Calculated properties

CuFe5O9 [P-1] was studied in r²SCAN+U, where its ΔHf equals -1.5 eV/atom. the cesium titanium oxide Cs18Ti4O17 [P21/c, No. 14] was studied in r²SCAN, where its ΔHf equals -2.1 eV/atom. Within r²SCANh, Bi4Ge5OsO18 [P1, No. 1] is found to have a ΔHf of -1.5 eV/atom. Within r²SCAN+D4, Ag8C31N24S [P1, No. 1] is found to have a ΔHf of 0.5 eV/atom. the magnesium titanium nitride MgTi4N5 [Immm, No. 71] was studied in r²SCAN, where its ΔHf equals -1.8 eV/atom. Sn2GeS6 [P-31m, No. 162] was studied in r²SCAN+rVV10, where its ΔHf equals -0.4 eV/atom. BiMg2ScMo6O24 [P21] was studied in r²SCAN, where its ΔHf equals -2.2 eV/atom. Within r²SCAN+rVV10, SnSe2 [P63mc] is found to have a ΔHf of -0.4 eV/atom. In the lab, SnSe2 (P-3m1) shows a formation enthalpy of -124.7 kJ/mol (298 K). Within r²SCAN+U, the magnesium vanadium oxide Mg3V2O8 [Cmce, No. 64] is found to have a ΔHf of -2.8 eV/atom. the copper manganese tantalum oxide Cu3Mn2TaO6 [C2/m, No. 12] was studied in HSE06, where its ΔHf equals -1.7 eV/atom. Within r²SCAN, the copper vanadium oxide Cu3VO4 [P-43n, No. 218] is found to have a ΔHf of -1.3 eV/atom. Within r²SCAN, Sc4N3H3 [P-3m1, No. 164] is found to have a ΔHf of -1.4 eV/atom. Within r²SCAN, the vanadium manganese cobalt silicide V4Mn2CoSi [R-3m, No. 166] is found to have a ΔHf of -0.2 eV/atom. Within r²SCAN, SrCaTb2Co2Ru2Si4 [P2221, No. 17] is found to have a ΔHf of -0.7 eV/atom. the lithium tin fluoride Li2SnF6 [P-31m, No. 162] was studied in r²SCAN+rVV10, where its ΔHf equals -3.0 eV/atom. Within r²SCAN, the tungsten beryllium boride W4BeB4 [Cmcm, No. 63] is found to have a ΔHf of -0.3 eV/atom.